Computed values

Ba3Mn2S6 in I4/mmm, spins ferromagnetic by PBEsol -> lattice parameter a 4.622 angstrom, c 24.81 angstrom, crystal density 4.476 g cm⁻³, nearest-neighbor distance averaged over all atoms 2.536 angstrom
Ba$_{3}$Zn$_{2}$Sn$_{4}$ in C2/m, #12, +1% biaxial strain parallel to (001) by r2SCAN -> lattice parameter a 13.25 angstrom, length of lattice vector b 4.768 angstrom, c 9.560 angstrom, crystal density 5.626 g cm⁻³, nearest-neighbor distance averaged over all atoms 2.974 angstrom, shortest Sn–neighbor distance in the first coordination shell 2.654 angstrom
Pt6IrFe in I4/mmm, +1% equibiaxial strain in (001) by PBEsol -> lattice parameter a 3.899 angstrom, c 15.43 angstrom, crystal density 20.09 g cm⁻³, nearest-neighbor distance averaged over all atoms 2.698 angstrom, shortest Ir–neighbor distance in the first coordination shell 2.678 angstrom, distance from Ir to its farthest first-shell neighbor 2.757 angstrom
Ca$_{4}$NiO$_{6}$ in R$\bar{3}$c, #167 by r2SCAN -> lattice parameter a 9.114 angstrom, c 11.12 angstrom, crystal density 3.925 g cm⁻³, nearest-neighbor distance averaged over all atoms 2.088 angstrom
C$_{4}$H$_{9}$N$_{5}$ in C2/c, #15, -1% biaxial strain parallel to (001) by HSE06+D3 -> lattice parameter a 15.86 angstrom, length of lattice vector b 6.040 angstrom, c 12.81 angstrom, crystal density 1.387 g cm⁻³, nearest-neighbor distance averaged over all atoms 1.150 angstrom, shortest H–neighbor distance in the first coordination shell 1.065 angstrom
NiCuAl3 in Imm2 by r2SCAN -> lattice parameter a 2.893 angstrom, length of lattice vector b 3.174 angstrom, c 14.17 angstrom, crystal density 5.187 g cm⁻³, nearest-neighbor distance averaged over all atoms 2.514 angstrom
Zr$_{4}$Ti$_{2}$BSb$_{2}$ in Amm2, #38, -1% biaxial strain parallel to (100) by r2SCAN -> lattice parameter a 3.791 angstrom, length of lattice vector b 12.55 angstrom, c 7.235 angstrom, crystal density 6.899 g cm⁻³, nearest-neighbor distance averaged over all atoms 2.668 angstrom, shortest Zr–neighbor distance in the first coordination shell 2.555 angstrom
Fe$_{5}$PtPdNi in Amm2, #38, -0.5% biaxial strain parallel to (001) by PBEsol -> lattice parameter a 3.644 angstrom, length of lattice vector b 7.359 angstrom, c 7.266 angstrom, crystal density 10.90 g cm⁻³, nearest-neighbor distance averaged over all atoms 2.564 angstrom, shortest Pt–neighbor distance in the first coordination shell 2.561 angstrom
UOsB$_{4}$ in Cmmm, #65 by PBEsol -> lattice parameter a 7.284 angstrom, length of lattice vector b 9.358 angstrom, c 3.499 angstrom, crystal density 13.13 g cm⁻³, nearest-neighbor distance averaged over all atoms 1.963 angstrom
C$_{4}$Cl$_{3}$CoO$_{4}$Si in R3, #146 by r2SCAN+D3(BJ) -> lattice parameter a 9.807 angstrom, c 8.797 angstrom, crystal density 2.076 g cm⁻³, nearest-neighbor distance averaged over all atoms 1.469 angstrom
Ni$_{5}$AgCu$_{4}$Bi$_{2}$ in Cm, #8 by PBEsol -> lattice parameter a 14.28 angstrom, length of lattice vector b 4.318 angstrom, c 5.728 angstrom, crystal density 11.01 g cm⁻³, nearest-neighbor distance averaged over all atoms 2.531 angstrom, conventional unit cell angle β 113.5 degrees
BaCoGa$_{6}$ in P4/mmm, #123, 10 GPa by r2SCAN -> lattice parameter a 4.152 angstrom, c 7.965 angstrom, crystal density 7.433 g cm⁻³, nearest-neighbor distance averaged over all atoms 2.533 angstrom, shortest Co–neighbor distance in the first coordination shell 2.428 angstrom, distance from Co to its farthest first-shell neighbor 2.428 angstrom
LuHI$_{2}$ in P6$_{3}$/mmc, #194, +1.6% [11$\bar{2}$0] uniaxial strain by HSE06+D3 -> lattice parameter a 3.919 angstrom, nearest-neighbor distance averaged over all atoms 2.653 angstrom, shortest I–neighbor distance in the first coordination shell 3.065 angstrom, distance from I to its farthest first-shell neighbor 3.083 angstrom
TaSn$_{3}$S$_{8}$ in P$\bar{3}$m1, #164, -1% biaxial strain parallel to (0001) by r2SCAN+D3(BJ) -> lattice parameter a 3.551 angstrom, c 23.88 angstrom, crystal density 5.053 g cm⁻³, nearest-neighbor distance averaged over all atoms 2.531 angstrom, shortest Ta–neighbor distance in the first coordination shell 2.503 angstrom, distance from Ta to its farthest first-shell neighbor 2.503 angstrom
Pb$_{5}$SnSe$_{6}$ in P$\bar{3}$m1, #164 by HSE06 -> lattice parameter a 4.344 angstrom, c 21.29 angstrom, crystal density 7.772 g cm⁻³, nearest-neighbor distance averaged over all atoms 3.066 angstrom, shortest Sn–neighbor distance in the first coordination shell 3.026 angstrom, distance from Sn to its farthest first-shell neighbor 3.026 angstrom
TiPt$_{2}$S$_{3}$Se$_{3}$ in P3m1, #156, -1.6% biaxial strain parallel to (0001) by HSE06+D3 -> lattice parameter a 3.510 angstrom, c 17.26 angstrom, crystal density 6.953 g cm⁻³, nearest-neighbor distance averaged over all atoms 2.421 angstrom, shortest Pt–neighbor distance in the first coordination shell 2.377 angstrom, distance from Pt to its farthest first-shell neighbor 2.453 angstrom
ordered MgS$_{0.125}$Se$_{0.875}$ in P3m1, #156, -3% biaxial strain parallel to (0001) by HSE06 -> lattice parameter a 4.070 angstrom, c 27.77 angstrom, crystal density 3.249 g cm⁻³, nearest-neighbor distance averaged over all atoms 2.516 angstrom, shortest Mg–neighbor distance in the first coordination shell 2.441 angstrom, distance from Mg to its farthest first-shell neighbor 2.568 angstrom
Cu$_{2}$ZnZrSe$_{4}$ in Fmm2, #42 by r2SCAN -> lattice parameter a 8.116 angstrom, length of lattice vector b 8.123 angstrom, c 11.21 angstrom, crystal density 5.386 g cm⁻³, nearest-neighbor distance averaged over all atoms 2.446 angstrom
InB$_{3}$NP$_{3}$ in Pm, #6, 6 GPa by r2SCAN -> lattice parameter a 5.544 angstrom, length of lattice vector b 2.638 angstrom, c 7.322 angstrom, crystal density 4.166 g cm⁻³, nearest-neighbor distance averaged over all atoms 1.862 angstrom, shortest N–neighbor distance in the first coordination shell 1.485 angstrom
ZrPd6Ga in Cmmm, P4/mmm order by r2SCAN -> lattice parameter a 5.611 angstrom, length of lattice vector b 5.613 angstrom, c 7.795 angstrom, crystal density 10.81 g cm⁻³, nearest-neighbor distance averaged over all atoms 2.763 angstrom
AuCu$_{2}$Ag in P4/mmm, #123 by PBEsol -> lattice parameter a 3.977 angstrom, c 3.569 angstrom, crystal density 12.71 g cm⁻³, nearest-neighbor distance averaged over all atoms 2.672 angstrom
Sn$_{4}$SbAs$_{2}$ in P1, #1 by PBEsol -> lattice parameter a 7.306 angstrom, length of lattice vector b 7.375 angstrom, c 8.257 angstrom, crystal density 6.016 g cm⁻³, nearest-neighbor distance averaged over all atoms 2.727 angstrom
Ge$_{2}$TeSe$_{6}$ in C2/m, #12, +1.6% biaxial strain parallel to (010) by r2SCAN+rVV10 -> lattice parameter a 16.48 angstrom, length of lattice vector b 3.680 angstrom, c 7.739 angstrom, crystal density 5.455 g cm⁻³, nearest-neighbor distance averaged over all atoms 2.601 angstrom, shortest Te–neighbor distance in the first coordination shell 2.779 angstrom
Fe2 Ge2 U1 in No. 139 by PBEsol -> lattice parameter a 3.986 angstrom, c 9.470 angstrom, crystal density 10.92 g cm⁻³, nearest-neighbor distance averaged over all atoms 2.453 angstrom; vs experiment: a = 4.024, c = 9.964 Å (ThCr2Si2 type)